First-principles data

At the DFT-r2SCAN level, tetragonal NH$_4$FeO$_2$ (I$\bar{4}$2d, No. 122) shows a net magnetization of 0.0 μB/atom. At the DFT-r2SCAN level, hexagonal LuMgPd (P$\bar{6}$2m, No. 189) shows a net magnetization of 0.0 μB/atom. At the DFT-PBE level, CsSrVO4 (Cmcm) shows a net magnetization of 0.0 μB/atom. According to r2SCAN+rVV10, cubic K$_2$HfF$_6$ (Fm$\bar{3}$m, No. 225) has a net magnetization of 0.0 μB/atom. According to r2SCAN+rVV10, orthorhombic CuFeI$_4$ (I222, No. 23) has a net magnetization of 0.0 μB/atom. At the DFT-r2SCAN level, V3SbH4 (P4/mmm) shows a net magnetization of 0.4 μB/atom. According to DFT-PBE, cubic CaTe$_2$ (Pa$\bar{3}$, No. 205) has a net magnetization of 0.0 μB/atom. According to DFT-r2SCAN, monoclinic Cs$_3$Rb$_2$(SCN)$_5$ (Cm, No. 8) has a net magnetization of 0.0 μB/atom. At the HSEsol level, orthorhombic RbSnSb (Imm2, No. 44) shows a net magnetization of 0.0 μB/atom. According to HSE06+D3, 2H-AuAlO$_2$ has a net magnetization of 0.0 μB/atom. At the DFT-r2SCAN level, hexagonal Ba$_5$Ni$_5$Bi (P$\bar{6}$m2, No. 187) shows a net magnetization of 0.1 μB/atom. According to r2SCAN+rVV10, B4 MgSe has a net magnetization of 0.0 μB/atom. According to DFT-r2SCAN, Cs2O3(ClO4) (Imm2) (remark: the magnetic order is undecided) has a net magnetization of 0.1 μB/atom. At the DFT-HSE06 level, monoclinic LuGaO$_3$ (C2/m, No. 12) shows a net magnetization of 0.0 μB/atom. At the DFT-r2SCAN level, Na2SnGe (P1) shows a net magnetization of 0.0 μB/atom. According to DFT-r2SCAN, tetragonal Ta$_4$FeNiB$_4$ (P4/mnc, No. 128) has a net magnetization of 0.0 μB/atom. According to DFT-r2SCAN, orthorhombic Nd$_2$O$_3$ (Cmc2$_1$, No. 36) (remark: 4f moments left out) has a net magnetization of 0.0 μB/atom. According to DFT-PBE, Li3Eu3SbAs2 (P-62m) has a net magnetization of 2.3 μB/atom. According to DFT-HSE06, monoclinic VO (C2/m, No. 12) has a net magnetization of 0.0 μB/atom. At the DFT-PBE level, K2ZnTe2 (Ibam) shows a net magnetization of 0.0 μB/atom. At the r2SCAN+rVV10 level, monoclinic Cs$_2$In$_3$Sb$_3$Te (Cm, No. 8) shows a net magnetization of 0.0 μB/atom. According to r2SCAN+rVV10, hexagonal ordered AgTe$_{0.5}$Se$_{1.5}$ (P6$_3$cm, No. 185) has a net magnetization of 0.0 μB/atom. At the DFT-r2SCAN level, hexagonal GdPtP (P$\bar{6}$m2, No. 187) shows a net magnetization of 2.4 μB/atom. According to DFT-PBE, CsFeS2 (I-4m2) has a net magnetization of 0.0 μB/atom.